Simulation summary

MeNH2 adsorbed on Si0.5Ge0.5(100)-(2×1), with one H on each dimer atom, adsorbed without dissociation, 0.82/nm² / ωB97M-V//r²SCAN+rVV10 (remark: not checked against measurements; one random arrangement of the alloy) / adsorption energy, defined as E(adsorbate/surface) − E(surface) − E(free adsorbate): -0.37 eV
H-terminated Ge(100)-(2×1) (one H per dimer atom) vs. a-SiO2 (4.1 OH/nm²), initial uptake of GeH4 with no inhibitor, P_prec = 10 Pa / transition-state theory on HSE06-D3(BJ)//r²SCAN+rVV10 (no better than guessing on published processes) (remark: r2SCAN+rVV10 missed its lab check on sticking probabilities; first steps on ideal surfaces, not a film's selectivity; one patch of a glass that a learned potential made; the reference surface relaxed to a lower form; the slab has a lower form; this approach missed its lab check on selectivity) / base-10 logarithm of the ratio of uptake rates on H-passivated Ge versus SiO2 at 400 °C: 0.0 / base-10 logarithm of the ratio of uptake rates on H-passivated Ge versus SiO2 at 500 °C: 0.1 / base-10 logarithm of the ratio of uptake rates on H-passivated Ge versus SiO2 at 600 °C: 0.2